Simulation summary

At the DFT-r2SCAN level, Ni at a Σ = 19 (116)[1$\bar{1}$0] symmetric tilt GB in body-centred cubic Mo (best interstitial site found, one segregated atom per 0.61 nm² of boundary plane) (remark: this method missed its lab check) shows an E$_{seg}$ vs. substitutional solute in bulk Mo (E$_{seg}$ < 0: segregation favored) of -1.34 eV.